[r2SCAN] AgCuAu3Sn3 (space group P3m1), +3% biaxial strain parallel to (10-10): unit-cell parameter c = 11.29 Å, mass density = 10.83 g/cm3, average nearest-neighbor distance = 2.745 Å, shortest Ag nearest-neighbour distance = 2.806 Å, d_max from Ag to its first coordination shell = 2.833 Å, ε⊥ (normal to the (10-10) plane) = -4.693 %
[r2SCAN] Ti2RuSi2 (space group P4/mbm), -2.4% strain applied along the [100] axis: unit-cell parameter c = 3.869 Å, mass density = 5.818 g/cm3, average nearest-neighbor distance = 2.444 Å, shortest Ti nearest-neighbour distance = 2.563 Å, d_max from Ti to its first coordination shell = 3.224 Å, average transverse strain = 0.902 %
[PBEsol] Li2MnSiSe4 (space group I-42m) (remark: doubtful): unit-cell parameter c = 11.60 Å
[r2SCAN] Ba4Hf3Se10 (space group I4/mmm) (remark: doubtful): unit-cell parameter c = 37.11 Å